Calculated properties

Within optB86b-vdW, the (110) surface of Tl2ReCl2Br4 in C2/m (11.5 Å film) (remark: not the ground state) is found to have an ionization potential of 5.7 eV.
a (11-20)-oriented In1 O3 Sb1 surface in R3m, No. 160 (5.9-Å-thick slab) was studied in hybrid DFT (HSE06) (remark: doubtful: the cells may differ in a second way, such as a distortion that only some of them made, so their differences needn't come from the stated change), where its ionization potential equals 7.4 eV.
Within sX-LDA, a (100)-oriented Al2 In1 P2 Sb1 surface in I-4m2, No. 119 (6.2-Å-thick slab) is found to have an ionization potential of 5.2 eV.
a (11-20)-oriented Al3 In2 P3 Sb2 surface in R3m, No. 160 (8.3-Å-thick slab) was studied in HISS, where its ionization potential equals 5.6 eV.
The (010) surface of Sr2ScSbO6 in P21/c (5.7 Å film) was studied in HSE12s, where its ionization potential equals 6.1 eV.
a (100)-oriented Hg1 S1 Se2 Zn2 surface in I-4m2, No. 119 (4.0-Å-thick slab) was studied in TASK, where its ionization potential equals 5.5 eV.
Within DFT (PBEsol), a (110)-oriented Br1 F2 Hg1 Rb1 surface in P2_1/m, No. 11 (15.6-Å-thick slab) is found to have an ionization potential of 6.8 eV.
Within DFT (r2SCAN), a (110)-oriented Ba4 O1 P2 surface in Cmce, No. 64 (16.2-Å-thick slab) is found to have an ionization potential of 2.6 eV.